Simulation summary

ordered CsBr₀.₅Cl₀.₅ (space group Cmmm) by DFT-PBE -> calculated density 1.89 g/cm³, energy relative to competing phases 63 meV/atom, cohesive energy Ec 2.91 eV atom⁻¹
anti-Ruddlesden-Popper Ca4Sb2O (space group I4/mmm) by r2SCAN+rVV10 -> magnetic moment 0.00 μB per atom
hexagonal perovskite rubidium magnesium hydride by DD-RSH-CAM with spin-orbit coupling -> calculated E_gap 5.02 eV
Tl₂Np₂O₇ (space group C2/m) by DFT-r2SCAN -> mean atomic volume 17.7 A^3/atom
β-Fe2O(PO4) (space group I41/amd) by r2SCAN+rVV10 -> heat of formation -2.04 eV atom⁻¹
Be(BF4)2 (space group I4122) by DFT-r2SCAN -> calculated density 1.64 g/cm³, cohesive energy Ec 5.21 eV atom⁻¹
NaAgI₂ (space group P3m1) by r2SCAN+rVV10 -> magnetic moment 0.00 μB per atom
KAgSe (space group P6̄m2) by a fit to the RPA's screening (on r2SCAN's bands) -> screening wavenumber 1.17 Å⁻¹